r2SCAN meta-GGA predicts that Cr substituting for Fe in Ta4FeCu [P4/mcc] (1 in 4) has a substitution energy E_sub of 0.27 eV. HSE06+D3(BJ) predicts that C substituting for P in black P [Cmce] (1 in 24) (remark: doubtful: it includes the strain energy of another functional's geometry) has a substitution energy E_sub of 2.05 eV. DFT (PBEsol) predicts that the point defect As_Si in NiRh4Si2 [R-3m, #166] (substituted fraction x = 1/8) has a substitution energy E_sub of 0.91 eV. MACE-MPA-0 (machine-learned potential) gives the point defect P_C (site 1 of 2) in Ti5C4O [R-3m, #166] (substituted fraction x = 1/16) a substitution energy E_sub of 1.32 eV. DFT (PBEsol) gives the point defect Cu_Ir in rutile-type IrO2 (substituted fraction x = 1/16) (remark: doubtful) a substitution energy E_sub of 0.91 eV. rVV10 gives Se substituting for Br in WCl3Br [C2/m] (1 in 6) a substitution energy E_sub of 1.10 eV. vdW-DF2 predicts that the point defect Ga_Zn (site 2 of 4) in Zn2HgSSe2 [Pm, #6] (substituted fraction x = 1/8) has a substitution energy E_sub of 0.80 eV. DFT-LDA predicts that the point defect Bi_Mg in ordered Mg0.25Cd0.5Hg0.25S [Pm, #6] (substituted fraction x = 1/4) (remark: doubtful: it includes the strain energy of another functional's geometry) has a substitution energy E_sub of 3.85 eV. r2SCAN+SOC gives Ba substituting for Rb in Cs3RbK2Bi2 [P3m1] (1 in 4) (remark: doubtful: it includes the strain energy of another functional's geometry) a substitution energy E_sub of -0.09 eV. BLYP predicts that Cr substituting for V in Sr3HfV2O9 [P-3m1] (1 in 4) (remark: doubtful: it includes the strain energy of another functional's geometry) has a substitution energy E_sub of 1.38 eV. TPSS predicts that the point defect Hf_Ta in Ta2SrO6 [P4/mmm, #123] (substituted fraction x = 1/8) (remark: doubtful: it includes the strain energy of another functional's geometry) has a substitution energy E_sub of 0.38 eV. vdW-DF2 gives the point defect Ru_Ti in LT-PtTiGe (substituted fraction x = 1/8) (remark: doubtful: it includes the strain energy of another functional's geometry) a substitution energy E_sub of 3.66 eV.